Calculated properties

MACE-MPA-0 (machine-learned potential) gives Zr2TiPt2Ni (space group P21/m, monoclinic) an enthalpy of formation of -0.8 eV/atom. DFT-PBEsol predicts that a neutral Zr-on-Nb antisite in Zr2TiNbN4 (space group P-6m2) (72-atom cell) has a DOS near E_F (about ±0.4 eV) of 0.361 states/eV per atom.